Calculated properties

| formula | space group | theory | remark | ω_max(Γ) [1/cm] |
|---|---|---|---|---|
| Pt10PbGe | Pmmm | PET-MAD-S 1.6 (machine-learned potential) | without LO-TO splitting | 187 |
| Au8Zn2Tl | C2/m | PET-MAD-S 1.6 (machine-learned potential) | doubtful: it relaxed to a cell whose proportions differ from the given one's by over 8%; without LO-TO splitting | 182 |